First-principles data

PET-OMat-S (machine-learned potential) predicts that Hf₂YC₃ (P-3m1) has a V/N of 13.6 A^3/atom. SevenNet-l3i5 (machine-learned potential) gives Cu₂MoTaTi₂ (P4mm) (m/n superlattice, m = 1, n = 1) a V/N of 15.4 A^3/atom. MN15 gives ordered Mg₀.₂₅Cd₀.₂₅Hg₀.₅Se (Pmm2) a theoretical electronic band gap of 1.89 eV. rev-vdW-DF2 gives Sn₂In₂AuSb (P2/m) (m/n superlattice, m = 1, n = 1) an electronic DOS in a window of about ±0.4 eV centered on the Fermi energy of 0.412 states/eV per atom.